First-principles data

## Ge2PdSrZn (100) (I-4m2), film thickness 6.4 Å
PBEsol results
work function Φ: 3.88 eV

## BiCaPd, (110)-oriented slab, t ≈ 7 Å, outermost Ca atoms replaced with La
HSE06 results
work function Φ: 3.69 eV

## Au3Pd2Sn2 (010) (C2/m), film thickness 8.7 Å
v2-sregTM results
work function Φ: 4.64 eV

## La5RuTe4 (I4/m), (001) surface, 6.4 Å film
HSE06 results
work function Φ: 3.04 eV

## AsCaGeRu2 (100) (I4mm), film thickness 8.4 Å
LDA results
work function Φ: 4.47 eV

## TaPd2 (Immm), (100) surface, 7.1 Å film
rev-vdW-DF2 results
work function Φ: 4.57 eV

## NZr2 (001) (I4_1/amd), film thickness 7.1 Å
r2SCAN results
work function Φ: 3.25 eV

## MoO6RbTe (11-20) (P312), film thickness 8.0 Å
PBEsol results
work function Φ: 7.08 eV

## RuTa4W, (110)-oriented slab, t ≈ 9 Å, outermost Ru atoms replaced with Os
HSE12s results
work function Φ: 4.74 eV

## Cu6FePd5 (001) (Immm), film thickness 11.5 Å
PBEsol results
work function Φ: 5.01 eV

## CGaTi2 MAX phase (11-20), film thickness 4.6 Å
AM05 results
work function Φ: 3.24 eV

## CFe2Sn2Y2 (010) (C2/m), film thickness 8.1 Å
r2SCAN results
remark: doubtful
work function Φ: 4.10 eV

## CaIrO3-type CoF3Na (110), film thickness 8.5 Å
PBEsol results
work function Φ: 4.44 eV

## Ga2GeSr2 (010) (C2/m), film thickness 8.4 Å
optPBE-vdW results
work function Φ: 3.48 eV

## Mg5In2Sn2, (001) film, about 12 Å thick (on the ordered crystal's own axes), with Ga for the outermost In
HISS results
work function Φ: 3.77 eV

## IrMnSnTi (110) (F-43m), film thickness 8.7 Å
PBEsol results
remark: doubtful
work function Φ: 4.48 eV

## Au2BaInSn, (100)-oriented slab, t ≈ 9 Å, outermost Au atoms replaced with Ag
LDA results
work function Φ: 3.67 eV

## Al2Cu4Ni (010) (Cm), film thickness 7.1 Å
PBEsol results
work function Φ: 4.63 eV

## NiRh4Zn (010) (C2/m), film thickness 7.9 Å
HSE06 results
work function Φ: 4.18 eV

## Co2CuAl3 (P4/mmm), (101) surface, 5.4 Å film
HSE12s results
remark: doubtful: the cells may be in different spin or electronic states, so their differences needn't come from the stated change
work function Φ: 4.21 eV

## LaPdAg2In4 (R-3m), (10-10) surface, 6.7 Å film
PBEsol results
work function Φ: 4.01 eV

## Ga5Sr (11-20) (P6/mmm), film thickness 9.1 Å
r2SCAN results
work function Φ: 3.43 eV

## AuMg2Rh (110) (P4/mmm), film thickness 11.4 Å
r2SCAN results
work function Φ: 4.36 eV

## GaMnSn, (001)-oriented slab, t ≈ 12 Å, outermost Sn atoms replaced with Zn
HSE06 results
remark: doubtful
work function Φ: 3.95 eV